Within optB88-vdW//rev-vdW-DF2, the surface reaction CHCHCCHCHC_ads → CHCHCCHCH_ads + C_ads over Rh(100) (remark: the same calculation in rev-vdW-DF2 missed its lab check) is found to have a forward activation barrier from the adsorbed reactant of 0.81 eV.
the reaction Ru(CH2CHCHCH2)(PhEt)* → Ru(CH2CHCHCH2)* + PhEt* on Ru(0001) precovered with 7.5 O per nm² (1.59 nm² cell, PhEt: ethylbenzene) was studied in rev-vdW-DF2 (remark: this method missed its lab check on clean surfaces' barriers; an adsorbate's ring lies on the surface, and has nearly left its metal; an adsorbed state may be short-lived; the saddle is mainly another motion than the bond's breaking), where its forward activation barrier from the adsorbed reactant equals 0.06 eV.
Within r2SCAN+rVV10//rev-vdW-DF2, BH3* → BH2* + H* on acac-precovered Mo(110) (2.3 acac/nm²) (1.75 nm² cell, acac: acetylacetonate) (remark: the same calculation in rev-vdW-DF2 missed its lab check on clean surfaces' barriers; the layer has a lower arrangement that the search missed; the barrier may be too high, as the path starts above the reactants' lowest state) is found to have a forward activation barrier from the adsorbed reactant of 0.36 eV.
the reaction NiCp(NO)* → Ni(cyclo[CCHCHCHCH])(NO)* + H* on Al/Ni-terminated NiAl(110) precovered with 4.3 C2H5 per nm² (supercell area of 0.94 nm²) was studied in RPBE//rev-vdW-DF2 (remark: the layer rearranges into a higher form than its reference, and a lower one may exist; the barrier may be too high, as the path starts above the reactants' lowest state; the reactant is unbound in this method, so this means little), where its forward activation barrier from the adsorbed reactant equals 2.10 eV.
CH3OH* dissociation to CH3O* + H* on CH2CHCH2/Ir(111) with 2.9 CH2CHCH2 species/nm² (supercell area of 1.03 nm²) was studied in r2SCAN+rVV10//rev-vdW-DF2 (remark: the same calculation in rev-vdW-DF2 missed its lab check on clean surfaces' barriers), where its forward activation barrier from the adsorbed reactant equals 0.48 eV and its transition-state energy relative to the separately adsorbed products equals 0.73 eV.
Within optB88-vdW//rev-vdW-DF2, the reaction Al(N(CH3)2)3* → Al(N(CH3)2)2* + N(CH3)2* on Al-terminated RuAl(100) precovered with 1.9 dmbd per nm² (1.61 nm² cell, dmbd: 2,3-dimethylbutadiene) (remark: the same calculation in rev-vdW-DF2 missed its lab check on clean surfaces' barriers; the layer rearranges into a higher form than its reference, and a lower one may exist) is found to have a forward activation barrier from the adsorbed reactant of 1.56 eV and a saddle-point energy with respect to the gaseous reactant of 0.61 eV.